| Crystal | Space group | Case | Method | DMFT bandgap E_g in the PM phase [eV] | Mass enhancement m*/m from DFT+DMFT | DMFT-calculated electronic heat capacity coefficient per f.u. [mJ/(mol K²)] | Largest long-time local moment (z component, paramagnetic DMFT) [μ_B] | Highest DMFT-calculated instantaneous local moment along the quantization axis [μ_B] |
|---|---|---|---|---|---|---|---|---|
| HfTiMnC | I4mm | double counting: fixed, bands: pbesol, kelvin: 600 | PBEsol+DMFT at 600 K with a fixed double counting, paramagnetic | 0.0 | 1.86 | 19.6 | 1.04 | 2.25 |